r2SCAN predicts that diffusion of the interstitial B along the Σ9 (221)[1-10] symmetric tilt grain boundary in CsCl-type NiAl (remark: not checked against measurements; some host atoms leave their sites in the lowest form) has an energy of the defect at the boundary minus that of the same defect in bulk NiAl of -1.97 eV.